| crystal | symmetry | functional | ΔEf [eV/atom] |
|---|---|---|---|
| TiRuSbO₆ | P312, no. 149 | DFT (r2SCAN) | -2.0 |
| BiScO3 | C2/c | hybrid DFT (HSE06) | -2.4 |